{"compound": "Rh", "space_group": "Fm-3m, cubic", "system": "F-O pair (F off-centre on a vacant Rh site and interstitial O), 108 atoms in the defect-free supercell", "method": "DFT (r2SCAN)", "d(F–O) in the lowest-energy structure found [angstrom]": 2.22}